Relaxed structures from a DFT study of Cd on Zn's site at the perfect basal screw dislocation in ZnO (P63mc)

They can include metastable forms and reference structures, such as a clean host or a free molecule. Learned potentials proposed many of the starting structures, and made any amorphous part.

The defect in the perfect supercell (CdO288Zn287), relaxed in r2SCAN:
576
Lattice="16.8108 -15.6338 0 16.8108 15.6338 0 0 0 12.941" pbc="T T T"
O 18.68 -13.481 -0.001
Zn 14.944 -13.037 0
O 14.942 -11.059 0
O 20.563 -11.023 0
Zn 13.073 -10.433 0
Zn 18.679 -10.44 0
O 13.074 -8.455 0
O 18.679 -8.453 0
O 24.283 -8.455 0
Zn 9.341 -7.83 0
Zn 14.939 -7.82 0
Zn 20.546 -7.829 0
O 9.342 -5.852 0
O 26.15 -5.85 0
O 14.942 -5.843 0
O 20.547 -5.848 0
Zn 7.474 -5.226 0
Zn 13.074 -5.221 0
Zn 18.679 -5.223 0
Zn 24.284 -5.22 0
O 7.475 -3.249 0
O 13.076 -3.243 0
O 18.679 -3.244 0
O 24.281 -3.243 0
O 29.88 -3.245 0.001
Zn 3.773 -2.664 0
Zn 9.342 -2.619 0
Zn 14.944 -2.618 0
Zn 20.546 -2.617 0
Zn 26.149 -2.618 0
O 3.925 -0.704 0
O 9.353 -0.641 0
O 14.946 -0.639 0
O 20.546 -0.639 0
O 26.145 -0.639 0
O 31.749 -0.639 0
Cd 1.873 -0.025 0
Zn 7.484 -0.017 0
Zn 13.079 -0.013 0
Zn 18.678 -0.012 0
Zn 24.278 -0.012 0
Zn 29.877 -0.013 0
O 7.473 1.965 0
O 13.076 1.966 0
O 18.678 1.966 0
O 24.28 1.967 0
O 29.886 1.966 0
Zn 3.769 2.638 0
Zn 9.342 2.592 0
Zn 14.944 2.593 0
Zn 20.546 2.593 0
Zn 26.148 2.593 0
O 9.339 4.571 0
O 14.943 4.572 0
O 20.546 4.571 0
O 26.15 4.571 0
Zn 7.472 5.201 0
Zn 13.074 5.195 0
Zn 18.679 5.2 0
Zn 24.283 5.196 0
O 13.072 7.172 0
O 18.679 7.178 0
O 24.285 7.173 0
Zn 9.34 7.806 0
Zn 14.94 7.794 0
Zn 20.546 7.807 0
O 14.936 9.77 0
O 20.545 9.788 0
Zn 13.072 10.41 0
Zn 18.679 10.424 0
O 18.68 12.417 0
Zn 14.939 13.014 0
O 15.874 -13.666 1.621
Zn 17.728 -12.996 1.644
O 12.14 -11.061 1.617
O 17.736 -11.023 1.631
Zn 15.865 -10.419 1.619
Zn 21.488 -10.419 1.626
O 10.274 -8.457 1.618
O 15.872 -8.443 1.618
O 21.484 -8.443 1.621
Zn 12.141 -7.828 1.618
Zn 17.745 -7.829 1.616
Zn 23.352 -7.823 1.618
O 6.545 -5.859 1.618
O 12.142 -5.85 1.618
O 17.745 -5.849 1.618
O 23.35 -5.846 1.618
Zn 10.274 -5.224 1.618
Zn 15.878 -5.222 1.619
Zn 21.481 -5.222 1.617
Zn 27.083 -5.223 1.618
O 4.684 -3.266 1.635
O 10.276 -3.246 1.618
O 15.878 -3.243 1.618
O 21.48 -3.243 1.618
O 27.081 -3.245 1.618
Zn 6.547 -2.622 1.622
Zn 12.143 -2.617 1.618
Zn 17.745 -2.617 1.617
Zn 23.347 -2.617 1.618
Zn 28.949 -2.619 1.619
O 6.584 -0.645 1.634
O 12.148 -0.639 1.618
O 17.745 -0.639 1.617
O 23.346 -0.639 1.617
O 28.944 -0.64 1.617
Zn 4.724 -0.011 1.644
Zn 10.28 -0.013 1.619
Zn 15.878 -0.012 1.617
Zn 21.478 -0.012 1.617
Zn 27.077 -0.012 1.617
Zn 32.638 -0.011 1.647
O 4.676 1.968 1.618
O 10.275 1.966 1.618
O 15.877 1.966 1.617
O 21.479 1.967 1.617
O 27.082 1.966 1.617
Zn 6.547 2.596 1.619
Zn 12.142 2.592 1.617
Zn 17.745 2.593 1.617
Zn 23.347 2.593 1.617
Zn 28.95 2.595 1.616
O 6.541 4.574 1.619
O 12.141 4.57 1.618
O 17.745 4.571 1.617
O 23.348 4.571 1.618
Zn 10.274 5.199 1.617
Zn 15.878 5.198 1.618
Zn 21.48 5.198 1.617
Zn 27.083 5.199 1.618
O 10.273 7.177 1.618
O 15.878 7.176 1.619
O 21.481 7.177 1.616
Zn 12.141 7.803 1.617
Zn 17.745 7.807 1.616
Zn 23.352 7.798 1.618
O 12.139 9.781 1.618
O 17.745 9.787 1.615
Zn 15.867 10.393 1.619
Zn 21.487 10.393 1.625
O 15.855 12.367 1.62
Zn 17.726 12.971 1.647
O 0.839 -0.704 1.773
O 18.678 -13.665 3.236
Zn 14.936 -13.038 3.24
O 14.939 -11.06 3.237
O 20.547 -11.058 3.236
Zn 13.071 -10.433 3.236
Zn 18.683 -10.418 3.244
O 13.074 -8.456 3.236
O 24.283 -8.455 3.236
O 18.681 -8.443 3.239
Zn 9.34 -7.83 3.236
Zn 14.941 -7.824 3.238
Zn 20.549 -7.819 3.238
O 9.342 -5.853 3.236
O 26.149 -5.851 3.235
O 14.943 -5.847 3.237
O 20.547 -5.843 3.236
Zn 7.474 -5.226 3.237
Zn 13.075 -5.222 3.236
Zn 18.678 -5.222 3.235
Zn 24.283 -5.222 3.236
O 7.48 -3.249 3.241
O 13.077 -3.244 3.236
O 18.678 -3.243 3.235
O 24.28 -3.244 3.236
O 29.877 -3.25 3.238
Zn 3.738 -2.62 3.236
Zn 9.345 -2.62 3.237
Zn 14.944 -2.617 3.235
Zn 20.546 -2.618 3.235
Zn 26.149 -2.618 3.236
O 3.738 -0.638 3.234
O 9.358 -0.642 3.241
O 14.946 -0.639 3.235
O 20.545 -0.639 3.234
O 26.145 -0.639 3.234
Zn 13.079 -0.013 3.236
Zn 18.679 -0.012 3.234
Zn 24.278 -0.012 3.235
Zn 29.858 -0.01 3.244
O 7.477 1.969 3.239
O 13.076 1.966 3.235
O 18.679 1.967 3.234
O 24.281 1.966 3.235
O 29.879 1.969 3.236
Zn 3.736 2.597 3.233
Zn 9.345 2.595 3.236
Zn 14.944 2.592 3.235
Zn 20.546 2.594 3.234
Zn 26.148 2.593 3.234
O 9.342 4.573 3.236
O 14.943 4.571 3.234
O 20.546 4.572 3.235
O 26.15 4.571 3.235
Zn 7.475 5.201 3.237
Zn 13.075 5.197 3.235
Zn 18.678 5.198 3.234
Zn 24.282 5.197 3.236
O 13.073 7.174 3.235
O 18.677 7.176 3.234
O 24.283 7.175 3.237
Zn 9.34 7.805 3.236
Zn 14.941 7.798 3.238
Zn 20.548 7.794 3.238
O 14.939 9.774 3.24
O 20.55 9.771 3.24
Zn 13.072 10.407 3.237
Zn 18.683 10.392 3.243
Zn 14.934 13.012 3.24
O 31.715 -0.646 3.261
Zn 1.868 -0.01 3.283
Zn 7.497 -0.009 3.251
O 18.689 12.367 3.252
O 15.876 -13.669 4.852
Zn 17.742 -13.036 4.856
O 12.139 -11.061 4.854
O 17.744 -11.059 4.854
Zn 15.876 -10.433 4.853
Zn 21.482 -10.431 4.853
O 10.273 -8.457 4.854
O 15.877 -8.455 4.853
O 21.481 -8.454 4.854
Zn 12.141 -7.829 4.854
Zn 17.743 -7.823 4.855
Zn 23.349 -7.827 4.853
O 6.539 -5.853 4.854
O 12.143 -5.851 4.853
O 17.745 -5.846 4.854
O 23.348 -5.849 4.853
Zn 10.275 -5.224 4.854
Zn 15.877 -5.22 4.854
Zn 21.481 -5.22 4.854
Zn 27.083 -5.224 4.854
O 4.674 -3.245 4.855
O 10.278 -3.247 4.855
O 15.878 -3.242 4.853
O 21.479 -3.242 4.854
O 27.079 -3.247 4.854
Zn 6.542 -2.619 4.853
Zn 12.145 -2.618 4.854
Zn 17.746 -2.617 4.853
Zn 23.347 -2.617 4.853
Zn 28.947 -2.62 4.856
O 0.924 -0.647 4.882
O 6.543 -0.64 4.855
O 12.15 -0.64 4.855
O 17.747 -0.638 4.853
O 23.344 -0.639 4.852
O 28.933 -0.642 4.86
Zn 4.677 -0.012 4.854
Zn 10.285 -0.011 4.858
Zn 15.88 -0.012 4.852
Zn 21.477 -0.012 4.852
Zn 27.07 -0.011 4.856
Zn 32.681 -0.017 4.857
O 4.67 1.967 4.851
O 10.276 1.967 4.854
O 15.878 1.966 4.852
O 21.479 1.966 4.852
O 27.079 1.967 4.853
Zn 6.538 2.596 4.853
Zn 12.144 2.594 4.853
Zn 17.745 2.592 4.852
Zn 23.347 2.592 4.852
Zn 28.947 2.595 4.855
O 6.538 4.573 4.853
O 12.142 4.571 4.853
O 17.745 4.57 4.852
O 23.348 4.57 4.853
Zn 10.275 5.199 4.854
Zn 15.877 5.195 4.853
Zn 21.481 5.195 4.854
Zn 27.082 5.199 4.853
O 10.273 7.177 4.853
O 15.876 7.172 4.854
O 21.482 7.172 4.855
Zn 12.141 7.803 4.853
Zn 17.743 7.797 4.855
Zn 23.349 7.804 4.853
O 12.139 9.78 4.854
O 17.741 9.773 4.856
Zn 15.876 10.406 4.854
Zn 21.482 10.411 4.854
O 15.875 12.384 4.853
Zn 17.744 13.011 4.857
O 18.682 -13.662 6.47
Zn 14.941 -13.043 6.47
O 14.943 -11.063 6.47
O 20.548 -11.059 6.47
Zn 13.075 -10.435 6.47
Zn 18.68 -10.431 6.47
O 13.075 -8.457 6.471
O 18.679 -8.453 6.47
O 24.282 -8.455 6.471
Zn 9.339 -7.829 6.471
Zn 14.942 -7.827 6.47
Zn 20.547 -7.826 6.47
O 9.34 -5.852 6.471
O 26.148 -5.851 6.471
O 14.944 -5.85 6.471
O 20.547 -5.848 6.471
Zn 7.473 -5.224 6.471
Zn 13.076 -5.223 6.471
Zn 18.68 -5.219 6.471
Zn 24.282 -5.223 6.471
O 7.476 -3.246 6.471
O 13.079 -3.245 6.471
O 18.679 -3.242 6.471
O 24.278 -3.245 6.471
O 29.883 -3.248 6.471
Zn 3.736 -2.62 6.471
Zn 9.343 -2.619 6.471
Zn 14.945 -2.617 6.471
Zn 20.547 -2.615 6.471
Zn 26.146 -2.619 6.471
O 3.742 -0.639 6.471
O 9.344 -0.639 6.471
O 14.949 -0.638 6.471
O 20.546 -0.637 6.471
O 26.138 -0.641 6.471
O 31.741 -0.643 6.471
Zn 1.876 -0.006 6.471
Zn 7.477 -0.012 6.471
Zn 13.083 -0.012 6.471
Zn 18.678 -0.012 6.471
Zn 24.273 -0.012 6.471
Zn 29.877 -0.014 6.471
O 7.472 1.967 6.47
O 13.077 1.966 6.47
O 18.678 1.966 6.47
O 24.278 1.966 6.47
O 29.883 1.966 6.47
Zn 3.739 2.596 6.47
Zn 9.34 2.594 6.47
Zn 14.945 2.591 6.47
Zn 20.546 2.591 6.47
Zn 26.145 2.595 6.47
O 9.34 4.572 6.47
O 14.943 4.569 6.47
O 20.547 4.568 6.47
O 26.148 4.572 6.47
Zn 7.473 5.201 6.47
Zn 13.076 5.198 6.47
Zn 18.679 5.195 6.47
Zn 24.281 5.199 6.47
O 13.075 7.175 6.471
O 18.681 7.172 6.471
O 24.283 7.176 6.471
Zn 9.339 7.805 6.471
Zn 14.942 7.802 6.471
Zn 20.548 7.802 6.471
O 14.941 9.779 6.471
O 20.548 9.78 6.471
Zn 13.074 10.408 6.471
Zn 18.679 10.405 6.471
O 18.683 12.38 6.471
Zn 14.941 13.014 6.471
O 15.876 -13.669 8.088
Zn 17.742 -13.036 8.084
O 12.139 -11.061 8.087
O 17.744 -11.059 8.086
Zn 15.876 -10.433 8.088
Zn 21.482 -10.431 8.087
O 10.273 -8.457 8.088
O 15.877 -8.455 8.088
O 21.481 -8.454 8.087
Zn 12.141 -7.829 8.087
Zn 17.743 -7.823 8.086
Zn 23.349 -7.827 8.088
O 6.539 -5.853 8.088
O 12.143 -5.851 8.088
O 17.745 -5.846 8.087
O 23.348 -5.849 8.088
Zn 10.275 -5.224 8.088
Zn 15.877 -5.22 8.088
Zn 21.481 -5.22 8.087
Zn 27.083 -5.224 8.088
O 4.674 -3.245 8.086
O 10.278 -3.247 8.086
O 15.878 -3.242 8.089
O 21.479 -3.242 8.088
O 27.079 -3.247 8.088
Zn 6.542 -2.62 8.088
Zn 12.145 -2.618 8.088
Zn 17.746 -2.617 8.089
Zn 23.347 -2.617 8.089
Zn 28.947 -2.62 8.086
O 0.924 -0.647 8.06
O 6.543 -0.64 8.086
O 12.15 -0.64 8.086
O 17.747 -0.638 8.089
O 23.344 -0.639 8.09
O 28.933 -0.642 8.081
Zn 4.677 -0.012 8.087
Zn 10.285 -0.011 8.083
Zn 15.88 -0.012 8.089
Zn 21.477 -0.012 8.089
Zn 27.07 -0.011 8.085
Zn 32.681 -0.017 8.084
O 4.67 1.967 8.089
O 10.276 1.967 8.086
O 15.878 1.966 8.088
O 21.479 1.966 8.089
O 27.079 1.967 8.087
Zn 6.538 2.595 8.087
Zn 12.144 2.594 8.087
Zn 17.745 2.592 8.088
Zn 23.347 2.592 8.089
Zn 28.947 2.595 8.085
O 6.538 4.573 8.088
O 12.142 4.571 8.088
O 17.745 4.57 8.089
O 23.348 4.57 8.088
Zn 10.275 5.199 8.087
Zn 15.877 5.194 8.088
Zn 21.481 5.195 8.087
Zn 27.082 5.199 8.088
O 10.273 7.177 8.088
O 15.876 7.172 8.087
O 21.482 7.172 8.086
Zn 12.141 7.803 8.088
Zn 17.743 7.797 8.086
Zn 23.349 7.804 8.088
O 12.139 9.78 8.087
O 17.741 9.773 8.085
Zn 15.876 10.406 8.088
Zn 21.482 10.41 8.087
O 15.875 12.384 8.089
Zn 17.744 13.011 8.084
O 18.678 -13.665 9.704
Zn 14.935 -13.038 9.701
O 14.939 -11.06 9.704
O 20.547 -11.058 9.705
Zn 13.071 -10.433 9.704
Zn 18.683 -10.418 9.697
O 13.074 -8.456 9.705
O 24.283 -8.455 9.705
O 18.681 -8.443 9.702
Zn 9.34 -7.83 9.706
Zn 14.941 -7.824 9.703
Zn 20.549 -7.819 9.703
O 9.342 -5.853 9.705
O 26.149 -5.851 9.706
O 14.943 -5.846 9.704
O 20.547 -5.843 9.705
Zn 7.475 -5.227 9.705
Zn 13.075 -5.222 9.706
Zn 18.678 -5.222 9.706
Zn 24.283 -5.222 9.705
O 7.48 -3.25 9.701
O 13.077 -3.244 9.706
O 18.678 -3.243 9.706
O 24.28 -3.244 9.706
O 29.877 -3.25 9.704
Zn 3.738 -2.62 9.705
Zn 9.345 -2.62 9.704
Zn 14.944 -2.617 9.707
Zn 20.546 -2.618 9.707
Zn 26.148 -2.618 9.706
O 3.738 -0.638 9.707
O 9.358 -0.642 9.7
O 14.946 -0.639 9.706
O 20.545 -0.639 9.707
O 26.145 -0.639 9.707
O 31.715 -0.646 9.681
Zn 1.868 -0.01 9.659
Zn 7.496 -0.009 9.691
Zn 13.079 -0.013 9.706
Zn 18.679 -0.012 9.707
Zn 24.278 -0.012 9.707
Zn 29.858 -0.01 9.697
O 7.477 1.969 9.702
O 13.076 1.966 9.705
O 18.678 1.967 9.706
O 24.281 1.966 9.706
O 29.879 1.969 9.704
Zn 3.736 2.597 9.708
Zn 9.345 2.595 9.704
Zn 14.944 2.592 9.706
Zn 20.546 2.594 9.706
Zn 26.148 2.593 9.706
O 9.342 4.573 9.705
O 14.943 4.571 9.706
O 20.546 4.572 9.706
O 26.15 4.571 9.706
Zn 7.475 5.201 9.704
Zn 13.075 5.197 9.706
Zn 18.678 5.197 9.706
Zn 24.282 5.197 9.705
O 13.073 7.174 9.706
O 18.677 7.176 9.707
O 24.283 7.175 9.704
Zn 9.34 7.805 9.706
Zn 14.941 7.798 9.704
Zn 20.548 7.794 9.704
O 14.939 9.774 9.701
O 20.55 9.77 9.701
Zn 13.072 10.407 9.705
Zn 18.683 10.392 9.699
O 18.689 12.367 9.69
Zn 14.934 13.012 9.702
O 0.84 -0.704 11.168
O 15.874 -13.666 11.32
Zn 17.727 -12.996 11.296
O 12.14 -11.061 11.323
O 17.736 -11.022 11.31
Zn 15.865 -10.419 11.322
Zn 21.488 -10.419 11.315
O 10.273 -8.457 11.323
O 15.872 -8.443 11.323
O 21.484 -8.443 11.319
Zn 12.141 -7.828 11.323
Zn 17.745 -7.829 11.325
Zn 23.352 -7.823 11.323
O 6.545 -5.859 11.323
O 12.142 -5.85 11.323
O 17.745 -5.849 11.323
O 23.35 -5.846 11.324
Zn 10.274 -5.224 11.323
Zn 15.878 -5.222 11.323
Zn 21.481 -5.222 11.325
Zn 27.083 -5.223 11.323
O 4.684 -3.266 11.306
O 10.276 -3.246 11.323
O 15.878 -3.243 11.324
O 21.48 -3.243 11.324
O 27.081 -3.245 11.324
Zn 6.547 -2.622 11.319
Zn 12.143 -2.617 11.323
Zn 17.745 -2.617 11.324
Zn 23.347 -2.617 11.324
Zn 28.949 -2.619 11.323
O 6.584 -0.645 11.307
O 12.148 -0.639 11.323
O 17.745 -0.639 11.324
O 23.346 -0.639 11.324
O 28.944 -0.64 11.324
Zn 4.724 -0.011 11.298
Zn 10.28 -0.013 11.322
Zn 15.878 -0.012 11.324
Zn 21.478 -0.012 11.324
Zn 27.077 -0.012 11.324
Zn 32.638 -0.011 11.295
O 4.676 1.968 11.323
O 10.275 1.966 11.322
O 15.877 1.966 11.323
O 21.479 1.967 11.323
O 27.082 1.966 11.323
Zn 6.547 2.596 11.321
Zn 12.142 2.592 11.323
Zn 17.745 2.593 11.324
Zn 23.347 2.593 11.323
Zn 28.95 2.595 11.325
O 6.541 4.574 11.321
O 12.141 4.57 11.323
O 17.745 4.571 11.324
O 23.348 4.571 11.323
Zn 10.274 5.199 11.324
Zn 15.878 5.198 11.323
Zn 21.48 5.198 11.324
Zn 27.083 5.199 11.323
O 10.273 7.177 11.323
O 15.878 7.176 11.323
O 21.481 7.176 11.325
Zn 12.141 7.803 11.324
Zn 17.745 7.807 11.325
Zn 23.352 7.798 11.323
O 12.139 9.781 11.324
O 17.745 9.787 11.326
Zn 15.867 10.392 11.323
Zn 21.487 10.393 11.316
O 15.855 12.367 11.322
Zn 17.726 12.97 11.294
